{"formula": "Mo GB diffusion in fcc Rh (along the Σ3(111)[1-10] STGB)", "xc": "DFT-r2SCAN", "remark": "this method missed its lab check", "segregation energy from its most stable site in bulk Rh (negative if bound) [eV]": -0.06}